Simulation summary

Formula & Space group & Case & Theory & Calculated largest energy gap near the Fermi level [eV] & Calculated gap between the highest occupied and lowest unoccupied levels [eV] & observed \\
\hline
B-vanadium pentoxide & C2/c & Ni on the vanadium site, substituted fraction x = 1/8 & r2SCAN+rVV10 & 0.945 & 0.945 & undoped V2O5 (Pmmn): band gap 2.3 eV \\
orthorhombic Al2 Ga1 In1 N4 & Amm2 & neutral antisite In on the Ga sublattice, supercell size: 32 atoms & SCAN+rVV10 & 2.005 & 2.005 & - \\
monoclinic tin niobate & C2/c & - & DSH & 2.950 & 2.950 & optical gap 2.3 eV (powder, diffuse reflectance) \\
rhombohedral Bi2 Ge1 Sn1 Te5 & R3m & In on the Sn site, substituted fraction x = 1/4 & rVV10 & 0.246 & 0.000 & - \\